First-principles data

Task: estimate the r2SCAN meta-GGA result for a neutral Vac_P center in ScK2CsP2O8 (P-3m1) (supercell of 28 atoms) (remark: doubtful: the cell's symmetry or starting geometry may have kept it from a lower structure).
Answer: net spin magnetization integrated over the cell 5 μ_B and highest spin moment of any atom 1.713 μ_B

Q: What does r2SCAN meta-GGA give for a Gd_Ba center in cubic SnBaO3 (Pm-3m) (dopant: Gd, 7.14%) (remark: doubtful)?
A: The net spin magnetization integrated over the cell is 7 μ_B and the highest spin moment of any atom is 6.967 μ_B.